SnZnSc₂O₆ (No. 146) by LDA+U -> lowest optical phonon frequency at Γ (imaginary shown as negative) 130.9 1/cm, average high-frequency dielectric constant 4.670, orientationally averaged refractive index in the long-wavelength limit 2.161, double refraction (ne − no) -0.060